Computed values

Compound; Case; Theory; Minimum internuclear distance r_min(P–S) [angstrom]
gaseous P(SH)3⁻; doublet, in loosely held pieces, anion of: tris(sulfanyl)phosphine; ωB97X-D3(BJ); 1.993